{"compound": "wurtzite GaN", "space_group": "P63mc", "system": "Sc on Ga's site next to Sn on Ga's site, charge +1", "method": "r2SCAN meta-GGA", "remark": "such values missed their lab check", "initial-state N 1s binding-energy shift from the perfect crystal (one atom 1.2 Å from the defect's centre) [eV]": 0.46, "initial-state N 1s binding-energy shift from the perfect crystal (one atom 2.2 Å from the defect's centre) [eV]": 0.04, "initial-state N 1s binding-energy shift from the perfect crystal (mean over 2 atoms 2.6 Å from the defect's centre) [eV]": 0.80, "initial-state N 1s binding-energy shift from the perfect crystal (mean over 2 atoms 3.2 Å from the defect's centre) [eV]": -0.17, "initial-state N 1s binding-energy shift from the perfect crystal (one atom 3.5 Å from the defect's centre) [eV]": 0.78, "initial-state N 1s binding-energy shift from the perfect crystal (one atom 4.5 Å from the defect's centre) [eV]": 0.44}